DFT results

[vdW-DF2] XeF2 adsorbed on the bare (0001) facet of Co, coverage 1.19 per nm², reacted: split into Xe (unbound) and 2 × F (on Co), 2 Xe-F bonds opened: shortest bond from adsorbate F to surface Co = 2.07 Å